Simulation summary

Task: estimate the r²SCAN result for Sn4Ge6S2Te5Se3 (space group Pm) (remark: doubtful: so small a gap may close between the k-points).
Answer: theoretical band gap 0.03 eV

Task: estimate the GGA-PBEsol result for Pb4SnSSe4(110) surface (space group C2/m, No. 12) (film thickness 8.1 Å).
Answer: ionization energy 4.64 eV